Simulation summary

With r2SCAN meta-GGA, we obtain for a vacancy of B next to a vacancy of N in BN (F-43m) (charge -2, atom: N with 3 B at 1.46 to 1.47 Å, 1.7 Å from the defect) (remark: the vacancy's electrons may be shared out unevenly) a QTAIM atomic charge of N in the ground state of -2.20 e and a N Bader charge variation ΔQ with respect to the perfect lattice of -0.01 e.
Calculations on the reaction O-H* + HfI4 → O-HfI3* + HI at a full inhibitor layer of acetylacetone (enol) (bound by Hacac + OH* → C5H7O2* + H2O; 3.3 per nm²), less one molecule per cell, on amorphous HfO2 with 6.7 OH per nm² (1.19 nm² cell, gas at 10 Pa) with transition-state theory on rev-vdW-DF2//r2SCAN+rVV10 (remark: not checked against measurements; an unconfirmed saddle; one patch of a glass that a learned potential made; the separated products may be too high; with estimated vibrations) yield a log10 of the site-normalized net reaction rate in s⁻¹ at 150 °C, with competing channels neglected of -3.2, a log10 of the site-normalized net reaction rate in s⁻¹ at 250 °C, with competing channels neglected of -3.0 and a log10 of the site-normalized net reaction rate in s⁻¹ at 350 °C, with competing channels neglected of -2.7.
With PBEsol on HSE06 geometries, we obtain for Ta_i in 4H-SiC (4H polytype, charge 0, spin 1/2, about C3v symmetry, nucleus: Si with 4 C at 1.78 to 2.01 Å and 1 Ta at 2.25 Å, 2.25 Å from the atom with the most spin, mean of 3 alike) a net spin within the atom's Voronoi cell of 0.024 electrons.
Calculations on the reaction Si2H6(g) → SiH3* + SiH3* (dissociative adsorption) at the two atoms of one dimer (bare Si and bare Si) on otherwise hydrogen-covered Si0.5Ge0.5(001)-(2×1) surface (2.46 nm² cell) with r2SCAN+rVV10 (remark: one random arrangement of the alloy) yield a smaller of the two new Si–Si bond distances in the product structure of 2.33 angstrom and a product r(Si–Si), max of 2 new bonds of 2.34 angstrom.
With scalar-relativistic PBE0, we obtain for an isolated pair of neutral Cl and Ag atoms (lowest electronic state found, relative to the separate atoms) (remark: not checked against measurements) a pair potential V(r) at r = 1.2 Å of 44.39 eV, a pair potential V(r) at r = 1.3 Å of 28.08 eV, a pair potential V(r) at r = 1.4 Å of 17.24 eV, a pair potential V(r) at r = 1.5 Å of 9.946 eV, a pair potential V(r) at r = 1.6 Å of 5.059 eV and a pair potential V(r) at r = 1.8 Å of -0.293 eV.
Calculations on an isolated Cs⁰–Tl⁰ atom pair (lowest electronic state found, relative to the separate atoms) with scalar-relativistic MP2 (remark: not checked against measurements; lacks spin-orbit coupling, which matters here) yield a pair potential V(r) at r = 2 Å of 9.750 eV, a pair potential V(r) at r = 2.2 Å of 4.925 eV, a pair potential V(r) at r = 2.4 Å of 2.335 eV, a pair potential V(r) at r = 2.6 Å of 0.946 eV, a pair potential V(r) at r = 2.8 Å of 0.232 eV and a pair potential V(r) at r = 3 Å of -0.096 eV.
Calculations on SiHOC(CF3)(CHC(CF3)(O))* → hfac* + SiH* on Ir(111) (hfac: hexafluoroacetylacetonate) with optB88-vdW//rev-vdW-DF2 (remark: not checked against measurements) yield a reaction energy with each species adsorbed separately of 0.37 eV.
Calculations on the reaction 1/2 H2(g) → H(surface) on wurtzite ZnO(10-10) slab with 17.9 hydrogen atoms adsorbed per square nanometer of its initially bare face (1.34 nm² cell) with RPBE//r2SCAN+rVV10 (remark: not checked against measurements; a rebuilt layer, which a real surface needn't reach) yield an average reaction energy from zero to this coverage of -0.13 eV and an incremental reaction energy, averaged from 11.9 per nm² up to this coverage of -0.03 eV.
Calculations on Ti2PbC MAX phase with HSE06 hybrid DFT (remark: not checked against measurements) yield a (ρ₀λ)_a, constant mean free path of 9.52 ×10⁻¹⁶ Ω m², a (ρ₀λ)_c, constant mean free path of 36.2 ×10⁻¹⁶ Ω m² and a ρλ averaged over directions at constant λ of 12.6 ×10⁻¹⁶ Ω m².
With r2SCAN+rVV10, we obtain for bis(ethylcyclopentadienyl)ruthenium adsorbed on a full inhibitor layer of ethanol (bound by EtOH → C2H5O* + ½ H2; 5.7 per nm²) on clean Ru(0001) surface (1.57 nm² cell) (remark: not checked against measurements) a molecular adsorption energy, E(surface + molecule) − E(surface) − E(molecule) of -0.65 eV.
With HSE06 hybrid DFT, we obtain for the fluorine–vacancy pair moving on the oxygen sublattice in alpha-Al2O3 (#167) (path: the lowest for long-range travel, charge +3) (remark: the pair may not be bound; not checked against measurements) a migration energy of 1.52 eV.
Calculations on Co-for-Si substitution at the (110) twin boundary of MnP-structure NiSi (2.94 solute atoms per nm²) with r2SCAN + Landauer transport (remark: this method missed its lab check on pure metals' clean boundaries; what a magnetic solute adds depends strongly on the functional; may not be converged) yield a specific resistance for spin-up electrons of 3.19 fΩ m² and a spin-down specific resistance of 3.34 fΩ m².
Calculations on a full inhibitor layer of octylphosphonic acid (bound by OctPO3H2 → PC8H18O3* + ½ H2) on bare W(110) (1.48 nm² cell, 5.4 molecules per nm²) with r2SCAN+rVV10 (remark: its electronic state is in doubt) yield a largest gap diameter with the least tightly bound molecule missing of 0.0 angstrom.
Calculations on gaseous SeEtCl (name: chloro(ethyl)selenium) with ωB97M-V without VV10//ωB97X-D3(BJ) (remark: not checked against measurements) yield a rotationally averaged electronic polarisability in the static limit of 10.3 Å³.
Calculations on monoclinic (P21/c) Hf0.5Zr0.5O2 with Ge on 6.25% of the cation sites and uncompensated vacancies on 1.56% of the O sites (stress-free, one quasi-random Hf15Zr15Ge2O63 cell) with r2SCAN+rVV10 yield a unit-cell angle β of 98.9 ° and a volume/cation of 34.60 Å³.
Calculations on PH3 on am-InGaZnO4 with a surface OH concentration of 6.9×10¹⁴ cm⁻² (coverage 0.86 per nm², intact) with RPBE-D3//r2SCAN+rVV10 (remark: not checked against measurements; one small patch, and a learned potential made the glass; the surface is metastable, as it has a lower form) yield an electronic adsorption energy ΔE_ads, exothermic negative of -0.38 eV.
With ωB97X-D3(BJ), we obtain for gaseous SiClBr2I⁻ (doublet, anion of: dibromochloroiodosilane) a Si–Cl interatomic distance of 2.101 angstrom, a shortest centre–ligand Si–Br bond distance of 2.277 angstrom, a maximum centre-to-ligand Si–Br distance of 2.385 angstrom, a Si–I interatomic distance of 2.694 angstrom, a Br-Si-Br bond angle of 100 ° and a smallest Br–Si–Cl valence angle of 99 °.
Calculations on the gas-phase reaction Mo(NtBu)2(OEt)2 → Mo(NtBu)2(OEt) + OEt with a collision-limit estimate on ωB97M(2)//PBE0-D3(BJ) (remark: not checked against measurements) yield a common logarithm of an upper bound on the high-pressure-limit rate constant in s⁻¹ at 200 °C of -21.4, a common logarithm of an upper bound on the high-pressure-limit rate constant in s⁻¹ at 300 °C of -13.9 and a common logarithm of an upper bound on the high-pressure-limit rate constant in s⁻¹ at 400 °C of -8.7.
Calculations on an O atom (bonded to 1 In, 1 Ga and 2 Zn at 1.84 to 2.38 Å) (the higher in coupling of 2 such) in amorphous In-Ga-Zn oxide (In:Ga:Zn = 1:1:4) (defect-free, quenched sample 2) with HSE06 on r2SCAN geometries (remark: such values missed their lab check; a learned potential made the glass) yield an electric quadrupole coupling constant C_Q of the O-17 nucleus of 3.67 MHz.
Calculations on the Shockley partial with its Burgers vector at 30° to the dislocation line in AlP (#216) (Burgers vector 1/6⟨112⟩, line along ⟨110⟩, glide plane (111), core structure: glide set, with its core atoms paired along the line, dipole array with cores 19 Å apart) with r2SCAN meta-GGA (remark: not checked against measurements) yield a minimum Al-P bond length at the Al core of 2.32 angstrom, a d_max(Al–P) at the Al core of 2.46 angstrom and an Al-Al bond length at the Al core of 2.59 angstrom.
Calculations on the formation of RuH(C6H6)(NH2) from Ru(C6H6) and NH3 by gas-phase oxidative addition with ωB97M-V//ωB97X-D3(BJ) (ωB97X-V for some structures) (remark: this method missed its lab check on transition metals' reaction enthalpies) yield an enthalpy of reaction at 298 K of -149.8 kJ mol⁻¹, a Gibbs free energy of the products relative to the reactants at 100 °C and 1 bar of -92.3 kJ mol⁻¹, a Gibbs free energy of the products relative to the reactants at 200 °C and 1 bar of -76.7 kJ mol⁻¹, a Gibbs free energy of the products relative to the reactants at 300 °C and 1 bar of -61.1 kJ mol⁻¹ and a Gibbs free energy of the products relative to the reactants at 400 °C and 1 bar of -45.7 kJ mol⁻¹.
Calculations on gaseous Ni(MeCp)(OH) (name: hydroxo(methylcyclopentadienyl)nickel) with ωB97M-V without VV10//ωB97X-D3(BJ) (remark: not checked against measurements) yield a rotationally averaged electronic polarisability in the static limit of 14.0 Å³.
Calculations on a substrate-free Hf0.5Zr0.5O2 film 6 cation layers thick, cut parallel to the (100) plane of the non-polar Pbcn crystal (indexed on a 4.9 × 5.7 × 5.2 Å cell, Hf and Zr in alternate planes, in-plane lattice relaxed, with areas as cut, bare) with r2SCAN+rVV10 (remark: not checked against measurements; the k-mesh can miss a band edge) yield a mean electron affinity χ of the two faces, referenced to the bulk conduction band minimum of 2.96 eV.
With RPBE//rev-vdW-DF2, we obtain for Al(CH2CHCH2)(C2H5)2* dissociation into Al(CH2CHCH2)(C2H5)* and C2H5* on the Al/Ir-terminated IrAl(110) surface (remark: this method puts whole depositions too far uphill) a reaction energy with each species adsorbed separately of -0.47 eV.